Simulation summary

formula; symmetry; system; theory; result
InCo2Fe2; #166; -; r²SCAN; atomic volume 13.1 Å3/atom
ZnTb5S4; #87; (310) surface plane; RPBE; non-dissociative N2 adsorption energy with the RPBE functional -0.62 eV